DFT results

Calculations on HoNi5Si3 (space group Pnma) with r2SCAN meta-GGA yield a bulk modulus B0 of 181 GPa.